Calculations on ordered CdS₀.₅Se₀.₅ (space group I4̄2d) with DFT (PBEsol) yield a formation energy of -0.59 eV per atom.
With HSE12s, we obtain for NaLi4NBr2 (space group R-3m) a mean electron effective mass of 0.35 electron masses.
Calculations on the (001) surface plane of titanium nickel arsenide Ti₂NiAs (space group P2₁/m) (film thickness 13.1 Å) with DFT (PBEsol) yield a density of states within about 0.2 eV of the Fermi level of 1.073 states/eV per atom.
With SevenNet-l3i5 (machine-learned potential), we obtain for the Mn-Co-Zn compound MnCo₅Zn₂ (space group I4/mmm) a volume of 11.7 Å³ per atom.
Calculations on the (110) surface of Ca3Mg2Ag (space group P4/mmm) (10.5 Å film) with r2SCAN meta-GGA yield a density of states within about 0.2 eV of the Fermi level of 0.834 states/eV per atom.
With r2SCAN+SOC, we obtain for substitutional Hg on the Zn site (HgZn) in Zn-Sn compound ZnSn₂ (space group Fm3̄m) (1/8 substitution) (remark: doubtful) a density of states within about 0.4 eV of the Fermi level of 0.321 states/eV per atom.
Calculations on substitutional Cd on the In site (CdIn) in indium gold antimonide InAu₂Sb (space group Pm) (1/8 substitution) with PET-OMat-S (machine-learned potential) yield a substitution energy of 0.16 eV.
Calculations on Ba2Ga2Al2Se7S (space group Cm) with r2SCAN meta-GGA yield a formation energy of -1.42 eV per atom.
Calculations on neutral antisite Ti on the W sublattice (TiW) in titanium tungsten niobium selenide TiW₂NbSe₈ (space group P6̄m2) (36-atom supercell, referenced to the pure elements) with optB88-vdW (remark: doubtful: it includes the strain energy of another functional's geometry) yield a formation energy of -1.04 eV.
With HSE06 hybrid DFT, we obtain for substitutional Pb on the Si site (PbSi) (site 1 of 3) in ruthenium zinc silicide Ru₆ZnSi₅ (space group C2/m) (1/10 substitution) a substitution energy of 3.95 eV.
With HSE06 hybrid DFT, we obtain for RbCdCrCl6 (space group P312) a lattice constant a of 6.567 Å and a lattice constant c of 7.303 Å.
Calculations on substitutional Cd on the Sn site (CdSn) in Pt-Pd-Sn compound PtPd₉Sn₂ (space group P4/mmm) (1/4 substitution) with HSE06 hybrid DFT (remark: doubtful: it includes the strain energy of another functional's geometry) yield a substitution energy of 0.95 eV.
With r2SCAN meta-GGA, we obtain for the (110) surface of WMo2Cr (space group F-43m) (6.5 Å film) (remark: doubtful) a work function of 4.72 eV.
Calculations on the (001) surface plane of Co-Pd compound CoPd₂ (space group Immm) (film thickness 16.2 Å) with BEEF-vdW yield a surface energy of 1.60 J/m².
With BEEF-vdW, we obtain for the neutral Pd vacancy (VPd) in scandium palladium silicide ScPdSi (space group P31m) (cell size N_atoms = 27) a density of states within about 0.4 eV of the Fermi level of 0.564 states/eV per atom.
Calculations on ordered Sr₂PtCd₃Al₃.₅Ga₀.₅ (space group I4̄2m) with PET-MAD-S 1.6 (machine-learned potential) yield a formation energy of -0.39 eV per atom.